Simulation summary

Formula & Space group & Case & Functional & Remark & Result \\
\hline
V4In2CN & P-3m1 & - & PBEsol+DMFT & - & theoretical bandgap 0.00 eV \\
Ta₂Co₂AlSb (tantalum cobalt aluminum antimonide) & I-42d, No. 122 & neutral vacant Al site (Vac_Al), periodic cell with 24 atoms & r2SCAN & - & average nearest-neighbor outward relaxation at the defect site 0.055 Å; largest displacement magnitude among host-lattice atoms 0.096 Å \\
MgHfBi & I4/mmm & - & HSE06 & - & C33 127.7 GPa; C44 26.15 GPa; Poisson's ratio (Voigt–Reuss–Hill average) 0.285 \\
Pt2 Se5 Ta1 Te1 & Cm, No. 8 & S-on-Te substitution (S_Te), substituted fraction x = 1/6 & rev-vdW-DF2 & doubtful: the cells may differ in a second way, such as a distortion that only some of them made, so their differences needn't come from the stated change & N(E) within ~0.4 eV of EF 0.248 states/eV per atom \\
intermetallic Pd₂Ag₅ & C2/m, No. 12 & neutral Pd-on-Ag antisite defect (Pd_Ag) (site 1 of 3), 28-atom supercell, Ag-rich conditions & r2SCAN+SOC & doubtful: it includes the strain energy of another functional's geometry & E_f 0.16 eV \\
YSc₂N₃ (yttrium scandium nitride) & P4/nmm, No. 129 & (100) face, t_film = 6.5 Å & MS-PBEl & - & electron affinity χ 1.80 eV \\
Lu2TiO5 & C2/c & neutral Ti vacancy, 32-atom cell & PBEsol & - & total spin moment per cell 4 μB; largest local magnetic moment (spin contribution) 0.564 μB \\
Cu2HgSnTe4 & I-42m & Pd substituting for Hg, 1 in 4 & r2SCAN+rVV10 & - & theoretical E_LUMO − E_HOMO 0.000 eV \\
La2RhNi8Al & Cmmm & neutral Ni vacancy (next to 1 Al, 3 La, 7 Ni and 1 Rh), 36-atom cell, from the pure elements & PET-OMat-S (machine-learned potential) & - & E_f 0.87 eV \\
Ca6GaAl & I4/mmm & (100) surface, 10.5 Å film & vdW-DF3-opt1 & - & theoretical bandgap 0.00 eV \\
SiO2 & P6322 & Li substituting for Si, 1 in 12 & r2SCAN & - & total spin moment per cell 3 μB; largest local magnetic moment (spin contribution) 0.618 μB \\
Sc₂Ir₅P₂ (scandium iridium phosphide) & P4/mmm, No. 123 & Ag-on-Ir substitution (Ag_Ir) (14-fold site), substituted fraction x = 1/20 & HSE06 & - & N(E) within ~0.4 eV of EF 0.201 states/eV per atom \\
Ca2SnO4 & Pbam & Pb substituting for Sn, 1 in 4 & HSE06 & - & ΔE_sub 2.72 eV \\
intermetallic Cu₂Al₅ (101) & I4/mmm, No. 139 & t_film = 8.3 Å & HSEsol & - & vacuum work function 4.08 eV \\
ordered In₀.₁₂₅Ga₀.₂₅Al₀.₆₂₅P & Pm, No. 6 & neutral Al-on-Ga antisite defect (Al_Ga) (site 1 of 2), 32-atom supercell, referenced to the pure elements & r2SCAN+rVV10 & - & E_f -0.46 eV \\
ordered RhIn₀.₂Al₀.₈ (101) & P4/mmm, No. 123 & t_film = 8.7 Å & r2SCAN & - & mean nearest-neighbor separation 2.490 Å; z_max − z_min of the slab's atomic positions 8.032 Å; shortest interatomic distance 2.423 Å \\
Ba2Au4Ga3Sb & P-4m2 & Sn substituting for Sb, 1 in 4 & LDA & - & N(E) within ~0.4 eV of EF 0.488 states/eV per atom \\
intermetallic SrIr₄Zn₈ & C2/m, No. 12 & neutral Ir-on-Zn antisite defect (Ir_Zn) (next to 4 Ir and 6 Zn), 26-atom supercell, referenced to the pure elements & PBEsol & - & E_f 0.73 eV \\
pyrite-type GeN₂ (001) & Pa-3, No. 205 & t_film = 7.0 Å & PBEsol & - & electron affinity χ 4.04 eV \\
La4 N2 O3 (010) & C2/m, No. 12 & t_film = 7.3 Å & EV93 & - & theoretical bandgap 1.12 eV \\
intermetallic Sr₄Cu₃Ga & Pmm2, No. 25 & Pt-on-Cu substitution (Pt_Cu) (site 2 of 3), substituted fraction x = 1/12 & r2SCAN & - & cell parameter a 4.424 Å; lattice parameter b 4.597 Å; c lattice constant 11.35 Å; average distance from the impurity site to the 2 nearest atoms 2.558 Å; change in average atomic volume -0.326 % \\
andalusite (Al₂SiO₅) & - & Sb-on-Si substitution (Sb_Si), substituted fraction x = 1/4 & PBEsol & - & total spin moment per cell 1 μB \\
O4 S1 Te3 Zr4 & I4mm, No. 107 & - & rev-vdW-DF2 & - & CBM effective mass 1.12 m₀ \\
intermetallic SrMg₂Rh₂ & I4/mmm, No. 139 & Al-on-Mg substitution (Al_Mg), substituted fraction x = 1/10 & SOGGA & doubtful: it includes the strain energy of another functional's geometry & ΔE_sub -1.30 eV \\